DFT results

Compound, Space group, Case, Method, Remark, Result
Cs1 O8 Sc1 Se2, P-3m1, -, PBEsol, without LO-TO splitting, highest Γ-point phonon frequency 960 cm-1
Pd8 Sc1, I4/mmm, -, HSE06, -, E_form -0.52 eV per atom
Bi1 In1 Zr4, Cmmm, (100) plane strained biaxially by +1%, r2SCAN, -, volume 23.3 Å^3/atom
BeCuGaSe3, Cm, Cm order with 57% unlike pairs, TM, doubtful: it includes the strain energy of another functional's geometry, E_form -0.47 eV per atom
As2 B1 Ga2 P1, Imm2, (001) plane strained biaxially by +2%, WC, -, calculated minimum direct band gap 0.589 eV
Pd7 Ta1, Fm-3m, -, RPA@r²SCAN, -, E_form -0.28 eV per atom
Li2SnO3, Cmc21, -, SevenNet-0+D3(BJ) (machine-learned potential), -, lowest zone-centre optic mode frequency (negative when imaginary) 94.59 cm-1
Cu5 Ir3 Ti8, P4mm, -, PBEsol, -, E_form -0.31 eV per atom
SrNiSeO6, P312, -, r2SCAN, -, volume 12.3 Å^3/atom
O2 Sc3 Sn1, P6₃/mmc, in the Sc₃SnN₂ lattice, rMS-RPBEl, -, DOS near EF (about ±0.4 eV) 0.484 states/eV per atom
Mn2 Se6 Ti1, P-3m1, in the TiMn₂S₆ lattice, HSE06, -, calculated band gap Eg 0.00 eV
Ir1 Mn3 Ni2 Si6, C2/m, -, r²SCAN-L, -, volume 11.2 Å^3/atom